## rutile-phase TiO2 with 1 substitutional Si on the Ti sublattice per 8-formula-unit supercell, (110) film clamped to the lattice of MoO2, space group Cm, the ideal rutile cell's axes a ≤ b
r2SCAN+rVV10 results
remark: this method missed its lab check; for one orientation of the dopants; the cell is polar, so this may be a frozen ferroelectric's response; r2SCAN+rVV10 missed a lab check of how strain shifts anatase's soft mode; undoped rutile TiO2 comes out much too soft
polar soft-mode frequency ωSM along a: 102 cm^-1
frequency of the soft mode polarized along b: 102 cm^-1
soft-mode frequency ωs in the c direction: 143 cm^-1
soft-mode dielectric strength normalised to the sum over all polar phonons (E ∥ a): 0.11
soft-mode fraction of the ionic dielectric constant along b: 0.11
soft-mode fraction of the ionic dielectric constant along c: 0.11